Compound & Symmetry & Case & Method & Theoretical band gap [eV] & experiment \\
\hline
scheelite-type YVO4 & I41/a & (101) surface, 9.1 Å film & HSE06 & 4.77 & bulk YVO4 (I41/amd): band gap = 3.7 eV (host lattice of activated phosphor) \\